Computed values

Ti8CuRuRh2 (space group I4/mmm) | PBEsol | bulk modulus 168 GPa
CrB-type YGe | PBEsol | bulk modulus 87 GPa
AgSc2AsSe2 (space group I-4m2) | PBEsol | bulk modulus 56 GPa
Ba2Nb2O7 (space group #12) | BEEF-vdW | bulk modulus 47 GPa